DFT results

| crystal | system | method | remark | mean F-La ICOHP (added F bonded to 3 La) [eV] | mean F-La bond order ICOBI (added F bonded to 3 La) |
|---|---|---|---|---|---|
| initially bare hexagonal La₂O₃(0001) after adsorption of 0.8 HF per nm² | 1.20 nm² supercell | r²SCAN+rVV10 | a rebuilt layer, which a real surface needn't reach; from a provisional projection | -2.46 | 0.28 |